## amorphous In-Zn oxide (In:Zn = 1:1), Zn atom (bonded to 4 O; 3.75 Å from the defect) at interstitial H (charge -1; as H on metal; nearest metals Zn at 1.6 Å, Zn at 1.7 Å, In at 3.3 Å, Zn at 3.5 Å and In at 3.6 Å)
r²SCAN results
remark: such values missed their lab check; a learned potential made the glass; usually not the lowest form at this charge
QCC C_Q for Zn-67: 17.5 MHz
quadrupolar asymmetry parameter η_Q: 0.58

## α-cristobalite SiO2(101) with 4.9 single silanols per nm², etch step (*O)3SiCl + HCl(g) + H2O(g) → (*O)2SiCl2 + *OH + H2O(g) (HCl breaking the Si-O back bond, with H2O as the proton's relay), 1.63 nm² cell
r2SCAN+rVV10 results
remark: not checked against measurements
energy of reaction for infinitely separated reactants and products: 0.91 eV
energy of the separated products relative to the separated reactants for the best site found: 0.08 eV
adsorbed product complex energy with respect to the isolated reactants: 0.47 eV

## amorphous Ga-Zn oxide (Ga:Zn = 2:1), Zn atom (with a share of the trapped electrons; neighbours O at 1.98, 2.06 and 2.22 Å; nearest metal Ga at 2.49 Å; 3.62 Å from the defect) at an O vacancy holding one H (charge -1; as H on metal; the missing O was bonded to 2 Ga and 1 Zn; nearest metals Ga at 1.7 Å, Zn at 2.0 Å, Ga at 2.5 Å, Zn at 3.0 Å and Ga at 3.1 Å)
LAK on r2SCAN geometries results
remark: such values missed their lab check; a learned potential made the glass; metals trap two of the electrons
QCC C_Q for Zn-67: 22.8 MHz
quadrupolar asymmetry parameter η_Q: 0.87

## titanium (P63/mmc, no. 194), (1 1 -2 11) surface plane, unreconstructed (0001) vicinal
GGA-PBEsol results
remark: not checked against measurements
WF: 3.85 eV

## the reaction Rh(MeCp)(chd)* + O* → Rh(chd)* + cyclo[C(CH3)(O)CHCHCHCH]* on Rh(211) precovered with 7.9 O per nm², 1.78 nm² cell, chd: 1,3-cyclohexadiene
rev-vdW-DF2 results
remark: this method missed its lab check on clean surfaces' barriers; the layer rearranges into a higher form than its reference, and a lower one may exist; an adsorbate's ring lies on the surface, and has nearly left its metal; the barrier may be too high, as the path starts above the reactants' lowest state; the barrier may be too low, as DFT didn't follow the whole path; DFT didn't follow the whole path
activation barrier from reactants adsorbed at infinite separation: 2.22 eV

## the reaction SiH3SiHSiH3* → SiH3SiH* + SiH3* on Ni/Si-terminated NiSi(010) (axes b < a < c)
harmonic transition-state theory on rev-vdW-DF2 results
remark: this method missed its lab check on barriers; the surface itself rearranges; an adsorbate has partly split
log10 of the forward rate constant in s⁻¹ at 200 °C: 10.5
log10 of the forward rate constant in s⁻¹ at 300 °C: 11.0
log10 of the forward rate constant in s⁻¹ at 400 °C: 11.3

## argutite (germanium oxide), N substituting for O, M_tot = 1 μ_B at q = 0, M_tot = 0 μ_B at q = -1
r²SCAN results
remark: such values missed their lab check
E_rel (q = 0, from the q = -1 geometry): 1.06 eV
Huang–Rhys factor for lattice relaxation after the charge-state change -1 → 0, evaluated in charge state 0: 19
energy of the effective phonon mode at charge 0, 1D configuration coordinate for the 0/-1 transition: 48 meV
E_rel (q = -1, from the q = 0 geometry): 1.09 eV
Huang–Rhys factor for lattice relaxation after the charge-state change 0 → -1, evaluated in charge state -1: 19
energy of the effective phonon mode at charge -1, 1D configuration coordinate for the 0/-1 transition: 51 meV

## a-In-Ga-O (In:Ga = 1:5) containing an O_i defect, site whose q = 0 relaxed structure is a peroxide, Ga–O distances 2.00 and 2.09 Å to one O and 1.87 and 1.99 Å to its partner, n-type limit with E_F at the CBM, ½O2 reservoir
DD-PBE0 results
remark: a learned potential made the glass; not checked against measurements, and a related check on crystals missed; a single hole may be bound too weakly; one site in one model
E_form, charge state -1: -0.11 eV

## 4H-silicon carbide (P63mc, no. 186), complex of Al substituting for Si and Al substituting for Si, 4H polytype, charge -1, spin 1/2, on the hexagonal site of Si and the hexagonal site of Si, about Cs symmetry, nucleus: Si with 4 C at 1.85 to 1.90 Å, 3.57 Å from the atom with the most spin, mean of 4 alike
DD-PBE0 on HSE06 geometries results
local spin population from Voronoi analysis: -0.001 electrons

## Si0.5Ge0.5(100), with OH on each dimer's Si and H on its Ge, on alternate sides of the row, band of the Ge-H stretch of GeH bonded to Ge and two Si (one mode per cell) at the reacting site before the step O-H* + MoO2Cl2 → O-MoO2Cl* + HCl, 1.2 nm² cell
rev-vdW-DF2 results
remark: one random arrangement of the alloy
wave number (harmonic): 1948 cm⁻¹

## clean (111) surface of palladium, C atom (bonded to O and 2 C, and to Pd of the surface; C-O 1.34 Å, C-C 1.43 to 1.49 Å, C-surface Pd 2.23 Å) of intact adsorbed acetylacetone (enol), 0.95 nm⁻² coverage
RPBE ΔSCF on r2SCAN+rVV10 geometries results
remark: its lab check passed, but had no case like this
E_B(C 1s) (E_F = 0, calibrated to one experimental line): 285.75 eV

## substrate-free HfO2 film with a thickness of 6 cation layers, cut parallel to the (111) plane of the polar Pca21 crystal, polar axis c, with 1 × (OH⁻ added on the positive face and H⁺ added on the negative face), doped with 1 Al for Hf and 1 interstitial H per 45 Å² cell, dopants in the outermost cation layer at the polarization's negative face
LDA on r2SCAN+rVV10 geometries results
remark: the same calculation in r2SCAN+rVV10 missed its lab check; includes a lasting rearrangement of the host
segregation energy E_seg relative to the slab centre (negative = favourable): -1.407 eV per Al

## wurtzite Al0.86Sc0.14N(0001) film sandwiched between N-terminated NbN(111) electrodes under short-circuit conditions, monodomain film with 8 cation planes, chemically ordered with the minority cation in zigzag chains, lattice mismatch taken up by straining the rocksalt NbN
TASK on r2SCAN+rVV10 geometries results
remark: the same calculation in HSE06 missed its lab check; an electrode reconstructed; an interface reacted
electron SBH at the interface on the tail side of the polarization vector: 3.58 eV
conduction-band offset from the electrode Fermi level (P toward the interface): 3.00 eV
hole barrier Φ_h at the interface with negative bound polarization charge: 0.70 eV
hole barrier height for polarization directed toward the interface: 1.28 eV

## amorphous GeSe, one H2O molecule, at one cell's bottleneck, centred 1.66 Å from the nearest atom of the undisturbed glass, closest contact H to Se 2.19 Å, at the transition state
r2SCAN+rVV10 results
remark: a learned potential made the glass; a lower path may be missing
harmonic wavenumber ν̃ of the 7th highest guest mode in a rigid glass matrix: 270 cm⁻¹
harmonic wavenumber ν̃ of the 8th highest guest mode in a rigid glass matrix: 190 cm⁻¹

## the reaction CH2CCHCCH2* → CH2CCHCCH* + H* on Al/Cu-terminated η2-CuAl(001) (axes b < c < a)
r2SCAN+rVV10//rev-vdW-DF2 results
remark: not checked against measurements
reaction energy with each species adsorbed separately: 0.65 eV

## ZnTe (F-43m), Ca on Zn's site, with the pure elements as reservoirs
rev-vdW-DF2 with HSE06 band edges results
remark: not checked against measurements
formation energy with the Fermi level at midgap: -1.07 eV
thermodynamically stable charge state at E_F = E_VBM + E_g/2: 0.00 e